Simulation summary

- strontium aluminum protactinium oxide (Sr$_{2}$AlPaO$_{6}$) (P2$_{1}$/c): r2SCAN meta-GGA mean Sr Bader volume 16.2 Å^3, mean Al Bader volume 3.3 Å^3, mean Pa Bader volume 14.9 Å^3, mean O Bader volume 13.7 Å^3
- C$_{20}$H$_{15}$I$_{2}$NO (P$\bar{1}$): r2SCAN+rVV10 nearest-neighbour C–H distance 1.08 Å, nearest-neighbour C–O distance 1.23 Å, nearest-neighbour C–N distance 1.36 Å, closest C–C contact distance 1.39 Å, nearest-neighbour C–I distance 2.10 Å
- strontium rhodium antimonide (SrRh$_{6}$Sb$_{4}$) (P$\bar{6}$m2): r2SCAN meta-GGA density of states at the Fermi level with spin-orbit coupling 0.53 per eV per atom
- NaBaSbS3 (P21/c): r2SCAN+rVV10 compression modulus 34 GPa
- potassium calcium copper bromide (K$_{2}$CaCu$_{2}$Br$_{6}$) (C2/m): r2SCAN+rVV10 K 3p orbital occupancy per atom 6.0, barycentre of the filled part of the K 3p band referenced to the valence band edge E$_{v}$ -13.68 eV, Cu 3d orbital occupancy per atom 9.8, barycentre of the filled part of the Cu 3d band referenced to the valence band edge E$_{v}$ -0.94 eV, Br 4p orbital occupancy per atom 5.7, barycentre of the filled part of the Br 4p band referenced to the valence band edge E$_{v}$ -3.14 eV
- strontium lanthanum gallium oxide (Sr$_{2}$LaGa$_{11}$O$_{20}$) (Cm): r2SCAN shifted to the HSE06 gap energy at which direct absorption first reaches 1 per micrometre 4.76 eV, calculated excess of the optical onset over the energy gap 0.20 eV, energy at which direct absorption first reaches 10 per micrometre 5.58 eV, direct contribution to the absorption coefficient at 589 nm 0.00 per μm, ideal solar cell efficiency η (thickness L = 0.5 μm, direct absorption) 0.0 %
- intermetallic ScIrPdGa (I$\bar{4}$m2): r2SCAN meta-GGA R(450 nm) 47 %, R(550 nm) 47 %, R(633 nm) 56 %, R(650 nm) 58 %
- Ba2CeSbO6 (C2/m): HSE06 hybrid DFT calculated minimum direct energy gap 3.23 eV
- BiCrGeO$_{6}$ (P4$_{2}$nm): r2SCAN+U electric field gradient V$_{zz}$ at Bi -12.8 ×10²¹ V/m², EFG asymmetry parameter η at the Bi site 0.80, Bi quadrupolar coupling constant C$_{Q}$ (absolute value) 131 MHz, highest NQR transition frequency for Bi 20.6 MHz, electric field gradient V$_{zz}$ at Cr 0.99 ×10²¹ V/m², EFG asymmetry parameter η at the Cr site 0.10
- cesium potassium lithium telluride (CsKLi$_{2}$Te$_{2}$) (P4mm): HSE06 hybrid DFT calculated minimum direct energy gap 3.07 eV, calculated E$_{g}$^SOC 2.71 eV, calculated direct gap E$_{g}$,dir with spin-orbit coupling included 2.79 eV
- TiAuZn6 (P4/mmm): r2SCAN meta-GGA mean Ti Bader volume 11.4 Å^3, mean Au Bader volume 20.8 Å^3, mean Zn Bader volume 14.2 Å^3
- K$_{2}$(HCO$_{3}$)F·H$_{2}$O (P2$_{1}$/m): r2SCAN meta-GGA energy above the convex hull 0.0 meV/atom, cohesive energy of the solid 4.31 eV/atom, mass per unit volume 2.10 g/cm3
- C$_{24}$H$_{34}$Cl$_{2}$N$_{4}$NiO$_{4}$P$_{2}$S$_{4}$ (P$\bar{1}$): r2SCAN+rVV10 E$_{form}$ -0.2 eV/atom
- intermetallic ZrCoGa$_{2}$ (Cmcm): r2SCAN meta-GGA (remark: metallic, and in good metals electrons carry most of the heat) Pugh ratio (K/G) 1.94, P-wave velocity V$_{P}$ 5.64 km/s, transverse elastic wave velocity v$_{t}$ 3.12 km/s, average sound speed v$_{avg}$ 3.48 km/s, θ$_{D}$ 418 K, κ$_{L}$,min 1.1 W/(m·K)
- intermetallic Y$_{6}$NiAl$_{2}$ (P$\bar{6}$2m): r2SCAN meta-GGA volume per atom 27 Å3/atom
- IrPtGe2 (P21/m): r2SCAN meta-GGA nearest-neighbour Ir–Ge distance 2.44 Å, nearest-neighbour Pt–Ge distance 2.51 Å